Simulation summary

Ta₃CoGa₂C in Fd3̄m, cubic / DFT-r2SCAN / Ta 5d partial density of states at the Fermi level per eV per Ta atom 0.45 / Co 3d partial density of states at the Fermi level per eV per Co atom 0.89 / Ga 4s partial density of states at the Fermi level per eV per Ga atom 0.007 / Ga 4p partial density of states at the Fermi level per eV per Ga atom 0.065 / C 2p partial density of states at the Fermi level per eV per C atom 0.096
Mg₄Pt₂InGe in P6̄m2, hexagonal / DFT-r2SCAN / L* value 79 / CIE a* 3 / yellowness (b*) 8 / CIELAB chroma 9
double perovskite Ba₂MnWO₆ in Fm3̄m, cubic / r2SCAN+U / electron density-of-states effective mass 3.7 m₀ / conduction band effective density of states N_c at 300 K 1.8e+20 cm^-3 / energy separation to the next conduction band of the same spin 0.29 eV / hole eff. mass 10 m₀ / valence band DOS mass 17 m₀ / 300 K effective density of valence-band states N_V 1.7e+21 cm^-3
Ra₂SrReO₆ in R3̄, rhombohedral / DFT-r2SCAN / Re-site V_zz -20.9 ×10²¹ V/m² / η of the EFG at Re 0.00 / size of the Re NMR quadrupolar coupling C_Q 981 MHz / highest Re NQR frequency 294 MHz / O-site V_zz -1.45 ×10²¹ V/m² / η of the EFG at O 0.79
KPdPS₄ in I4/mcm, tetragonal / DFT-HSE06 / calculated minimum direct band gap 2.69 eV / bandgap calculated with spin–orbit coupling (SOC) 2.48 eV
RbAgAl₂I₈ in P3̄, trigonal / r2SCAN+rVV10 / volume per atom 39 Å3/atom
WMo2S6 in P3m1 / r2SCAN+rVV10 / mean net atomic charge of W from Bader analysis 1.46 e / mean net atomic charge of Mo from Bader analysis 1.31 e / mean net atomic charge of S from Bader analysis -0.68 e
Sb₂O₅ in Cmmm, orthorhombic / DFT-r2SCAN / calculated minimum direct band gap 1.06 eV / bandgap calculated with spin–orbit coupling (SOC) 0.27 eV [measured: Sb2O5 (phase not stated): band gap = 3.0 eV (anodic passive film on the metal)]